Simulation summary

Calculations on P on an Al site at the Σ3 (112)[1-10] symmetric tilt grain boundary of L1_2-ordered Al3Sc (one impurity atom per 1.64 nm²) with RPBE (remark: not checked against measurements; the cut leaves faces that lie above the crystal's plain ones) yield a Rice-Wang change in the work of separation per solute atom (negative if embrittling) (solute at its most stable site on either fracture surface) of -0.64 eV.
With LAK on r2SCAN geometries, we obtain for a Ga atom (bonded to 5 O; 2.04 Å from the defect) at an O vacancy (charge 0; the missing O was bonded to 1 In and 2 Ga; nearest metals Ga at 1.4 Å, Ga at 2.0 Å, In at 2.1 Å, Ga at 3.4 Å and Ga at 3.4 Å) in amorphous In-Ga oxide (In:Ga = 1:2) (remark: such values missed their lab check; a learned potential made the glass) a quadrupole coupling C_Q of ⁷¹Ga of 25.4 MHz.
Calculations on an anatase cell of 8 TiO2 units with boron replacing 1 of the titanium atoms and 1 H in the interstices (most stable configuration found, fully relaxed cell, P1 symmetry, ideal anatase axes with a ≤ b) with PBEsol on r2SCAN+rVV10 geometries (remark: this method missed its lab check) yield an optical permittivity along a of 6.01, an optical permittivity along b of 6.30 and an optical permittivity along c of 5.52.
With DLPNO-CCSD(T)/CBS//B3LYP-D4 plus ωB97M-V/SMD solvation, we obtain for the aqueous cleavage of the Si-N bond of Si(NH2)2F-NHSiH3 (a cluster model of silicon nitride) by HF (2 further explicit waters, etchant at 1 mol/L, an alternative to the lowest path found, associative path) (remark: this method missed its lab check; the vibrations don't confirm a saddle; ωB97M-V's Si-N barriers are far below those from measured etch rates) a Gibbs energy barrier at 25 °C (largest rise from the reactants or any minimum reached first) of 58.0 kJ/mol.
Calculations on an O atom (of a hydroxyl; neighbours In at 2.08 Å (which has 6 O), In at 2.20 Å (5 O); H at 0.971 Å; 0.97 Å from the defect) at interstitial H (charge +1; as a hydroxyl; nearest metals Ga at 2.4 Å, Zn at 2.5 Å, In at 2.5 Å, Zn at 2.7 Å and In at 2.7 Å) in amorphous InGaZnO_x (In/Ga/Zn molar ratio 4/2/3) with DFT-r2SCAN (remark: not checked against measurements; a learned potential made the glass; without the cell's charged background, about 0.2 eV higher per unit of positive charge; with the core hole its sign may differ) yield an initial-state O 1s binding-energy shift (relative to its element's mean in the defect-free film) of 0.78 eV and an initial-state O 1s binding-energy shift (relative to the same atom without the defect) of 1.17 eV.
With r2SCAN+rVV10//rev-vdW-DF2, we obtain for atomic H adsorbed on Rh(111) precovered with 1.9 acac per nm² (1.57 nm² cell, acac: acetylacetonate) (remark: the same calculation in rev-vdW-DF2 missed its lab check on clean surfaces; the slab's lower magnetic state isn't used; the clean surface's cell may differ in width) a change in adsorption energy from the clean surface (positive if weaker) of 0.12 eV.
Calculations on a Mo atom (bonded to 6 C, and to 2 Ir of the surface) of intact adsorbed Mo(CO)6 on bare (111)-oriented iridium surface (coverage 0.98 × 10¹⁴ cm⁻²) with PBEsol ΔSCF on r2SCAN+rVV10 geometries (remark: its lab check passed, but had no case like this; its calibration, in a metal, may not carry over; at best metastable, as a reacted form is lower; less sure for a transition metal in a compound) yield a core-level Mo 3d5/2 binding energy (from the Fermi level, calibrated to one measured line) of 227.65 eV.
Calculations on a Zn atom (bonded to 5 O; 3.81 Å from the defect) at interstitial H (charge -1; as a hydroxyl; nearest metals Zn at 2.4 Å, Ga at 2.5 Å, Zn at 2.5 Å, Zn at 2.5 Å and Ga at 3.0 Å) in amorphous GaZnO_x (Ga/Zn = 1/2) with DFT-r2SCAN (remark: not checked against measurements; a learned potential made the glass; metals trap two of the electrons, and in HSE06 such forms are almost never as stable as charge +1; without the cell's charged background, about 0.2 eV higher per unit of positive charge; with the core hole its sign may differ) yield an initial-state Zn 1s binding-energy shift (relative to its element's mean in the defect-free film) of -0.17 eV and an initial-state Zn 1s binding-energy shift (relative to the same atom without the defect) of 0.12 eV.
Calculations on niobium incorporated on the silicon sublattice in α-quartz SiO2 in P3221, no. 154 (M_tot = 0 μ_B at q = +1, M_tot = 1 μ_B at q = 0) with DFT-HSE06 (remark: the carrier changes its orbital on the way; such barriers missed their lab check, and real ones can be far lower) yield a Marcus capture barrier (electron capture at charge +1) of 0.46 eV, a classical capture barrier from the configuration-coordinate curves (hole capture at charge 0) of 2.25 eV and a Marcus capture barrier (hole capture at charge 0) of 1.86 eV.
Calculations on InClBr → InBr + Cl (gas phase) with r2SCAN-D4//ωB97X-D3(BJ) (remark: not checked against measurements) yield a bond dissociation energy at 0 K of 2.10 eV.
With transition-state theory on HSE06-D3(BJ)//r2SCAN+rVV10, we obtain for the reaction PH3 → PH2* + H* on amorphous HfO2 film surface with an areal OH density of 6.7/nm² (1.19 nm² surface unit cell, gas-phase pressure of 10 Pa) (remark: r2SCAN+rVV10 missed its lab check on sticking probabilities; a lower path may exist; one patch of a glass that a learned potential made; other bonds change too; the product can fall back, so it assumes a further step that takes 1 s; with estimated vibrations) a log10 of the net rate per site in s⁻¹, ignoring competing reactions (150 °C) of -25.6, a log10 of the net rate per site in s⁻¹, ignoring competing reactions (250 °C) of -22.9, a log10 of the net rate per site in s⁻¹, ignoring competing reactions (350 °C) of -21.1 and a log10 of the net rate per site in s⁻¹, ignoring competing reactions (450 °C) of -19.8.
With RPBE//rev-vdW-DF2, we obtain for the reaction MoO2I* → MoO2* + I* on Mo(110) (remark: a bond is so stretched that an adsorbate may be little more than its pieces) an activation barrier from the adsorbed reactant of 0.06 eV.